| Formula | Space group | Case | Method | Remark | Isotropic hyperfine interaction with the ²⁹Si nucleus [MHz] | Anisotropic ²⁹Si hyperfine constant b (A∥ = a + 2b) [MHz] |
|---|---|---|---|---|---|---|
| 4H-carborundum | P63mc | Be-on-C substitution (Be_C), 4H polytype, charge +3, spin 1/2, on the quasi-cubic site of C, about C1 symmetry, nucleus: Si with 4 C at 1.87 to 1.89 Å, 3.07 Å from the atom with the most spin | r2SCAN on HSE06 geometries | the isotropic part lacks core polarization | -34.3 | -0.89 |
| diamond cubic elemental silicon | Fd-3m | Bi-C pair (Bi_Si–C_Si), charge 0, spin 1/2, about C3v symmetry, nucleus: Si with 4 Si at 2.35 to 2.36 Å, 5.6 Å from the atom with the most spin, mean of 3 alike | HSE06 | the isotropic part lacks core polarization | -16.5 | -0.76 |
| beta-trisilicon tetranitride | - | Re-on-Si substitution (Re_Si), charge +2, spin 1/2, about Cs symmetry, nucleus: Si with 4 N at 1.70 to 1.78 Å, 3.03 Å from the atom with the most spin, mean of 2 alike | HSE06 | the isotropic part lacks core polarization | -22.6 | -2.50 |